r2SCAN predicts that the (20-23) face of NiP (nickel monophosphide) in #194 (no spin) has a surface energy of 1.06 J/m2.
r2SCAN+rVV10 predicts that the (010) face of Sn3PdPb2O12 in #65 has a surface energy of 1.26 J/m2.
r2SCAN gives the (110) face of Ta7Hf9N24 in #6 a surface energy of 1.81 J/m2.
r2SCAN predicts that the (11-20) surface of Co5Ni in P-62m has a surface energy of 2.40 J/m2.
PBEsol gives the (001) surface of Sc4ZrN5 in I4/mmm a surface energy of 1.45 J/m2.
r2SCAN gives the (10-10) face of PbZr2N in #194 a surface energy of 1.25 J/m2.
r2SCAN gives the (511) face of NiLa4Li in #216 (no spin) a surface energy of 0.80 J/m2.
r2SCAN gives the (010) surface of Zr2Mn2FeAl in Cmcm a surface energy of 2.00 J/m2.
r2SCAN predicts that the (110) face of ordered Ge0.5Si0.5S2 in #82 has a surface energy of 0.54 J/m2.
r2SCAN gives the (100) face of ZrThSc3CN4 in #12 a surface energy of 0.66 J/m2.
r2SCAN gives the (01-14) face of Bi3Cu4Y5 in #164 a surface energy of 0.80 J/m2.
r2SCAN predicts that the (100) face of YKCs2H4F2 in #139 has a surface energy of 0.28 J/m2.
r2SCAN gives the (111) surface of TaW2Pt2 in P4/mmm a surface energy of 2.44 J/m2.
r2SCAN+rVV10 gives the (100) face of Al2GaN3 in #36 a surface energy of 2.46 J/m2.
r2SCAN predicts that the (110) face of Nb4Ca3O12F2 in #15 has a surface energy of 0.89 J/m2.
r2SCAN predicts that the (100) face of InPt4Sm in #216 has a surface energy of 1.37 J/m2.
r2SCAN predicts that the (1-10) face of TaYCaSrO6 in #2 has a surface energy of 1.23 J/m2.
r2SCAN gives the (010) face of perovskite samarium scandate a surface energy of 1.39 J/m2.
r2SCAN gives the (110) face of AgAc2LiO4 in #4 a surface energy of 0.77 J/m2.
r2SCAN+rVV10 predicts that the (100) surface of Te4S5 in C2 has a surface energy of 0.19 J/m2.
r2SCAN gives the (311) face of Cu4ThLi in #216 a surface energy of 1.37 J/m2.
r2SCAN gives the (131) surface of Zr2GeO6 in P2/c a surface energy of 1.33 J/m2.
r2SCAN gives the (10-16) face of Ta8Zr3C7 in #164 a surface energy of 2.30 J/m2.
r2SCAN gives the (111) face of Be2V3Si in #63 a surface energy of 2.96 J/m2.
r2SCAN predicts that the (011) surface of MnCoSi2 in P21 has a surface energy of 1.86 J/m2.
r2SCAN predicts that the (10-1) surface of Mg4Hf7N12 in C2 has a surface energy of 2.71 J/m2.
r2SCAN+U gives the (110) face of orthorhombic bismuth ferrite a surface energy of 0.88 J/m2.
r2SCAN gives the (20-21) face of Os3WZrY in #186 a surface energy of 2.56 J/m2.
r2SCAN+rVV10 predicts that the (110) surface of Hf3Ge2As4 in Pnma has a surface energy of 1.43 J/m2.
r2SCAN+rVV10 predicts that the (102) face of GaCd2CuTe4 in #121 has a surface energy of 0.43 J/m2.
r2SCAN gives the (311) face of CuNi7Si16 in #225 (no spin) a surface energy of 1.30 J/m2.
r2SCAN predicts that the (11-20) face of ordered Sc2In0.5Ga0.5 in #187 has a surface energy of 1.17 J/m2.